First-principles data

crystal, space group, functional, birefringence, refractive index
NaAsS2, P2_1/c, "r²SCAN, of the electrons alone, at long wavelengths", 0.425, 2.373
tantalum oxide dichloride (TaOCl2), C2/m, "r²SCAN, of the electrons alone, at long wavelengths", 0.527, 2.178
skippenite (Bi2TeSe2), R-3m, "r²SCAN, of the electrons alone, at long wavelengths", 1.028, 4.337
Sr2InTaO6, I4/m, "HSE06, of the electrons alone, at long wavelengths", 0.021, 1.979
WO(SeO3)2, P1, "r²SCAN, of the electrons alone, at long wavelengths", 0.502, 2.140
BiAsO3, P21/c, "HSE06+D3, of the electrons alone, at long wavelengths", 0.200, 2.131
Pb2SeI2, R-3m, "r²SCAN, of the electrons alone, at long wavelengths", 0.466, 2.841
Pb2PoSe, R-3m, "r²SCAN, of the electrons alone, at long wavelengths", 0.129, 4.958